Computed values

When a C dangling bond (backed by three C, a C on a Si site of the top layer) near the interface of SiO2 on the polar faces of 4H-SiC (model 4) (0.9 Å into the 4H-SiC from interface 1, the Si face, (0001), of 4H-SiC against SiO2, total charge +1, reaction: C-H → bare C + H in a nearby bond) is calculated with HSE (remark: one path at one site in one model; the bonds that change differ from those named; more than one step, with one saddle converged; this method missed its lab check), the energy of the transition state relative to the neutral passivated site alone and a hole at the valence edge of 4H-SiC is 2.12 eV.